First-principles data

compound, method, remark, shortest bond from adsorbate C to surface Al [Å], shortest bond from adsorbate N to surface Al [Å], C-H bond length within the adsorbate [Å], longest C-C bond length within the adsorbate [Å], C-N bond length within the adsorbate [Å], N-H bond length within the adsorbate [Å]
CH2C(CH2)NH* on Al-terminated θ-CuAl2(001), rev-vdW-DF2, the surface itself rearranges, 2.08, 1.89, 1.10, 1.45, 1.35, 1.03